formula, symmetry, functional, O-p weight at the VB edge [%]
Cd2Ra3O3S2, "R3m, #160", r2SCAN, 81
Cd3Ba4O4S3, "R3m, #160", r2SCAN, 80
Cs2NiO2, I4/mmm, r2SCAN, 32
NbOCl3, "P-421m, #113", r2SCAN+rVV10, 14
Bi2O2Se, "I4/mmm, #139", r2SCAN+rVV10, 13